First-principles data

MACE-MPA-0 (machine-learned potential) predicts that monoclinic zirconium molybdenum selenide (ZrMoSe4) (P2/m) (remark: doubtful: it includes the strain energy of another functional's geometry) has a formation enthalpy of -0.84 eV per atom.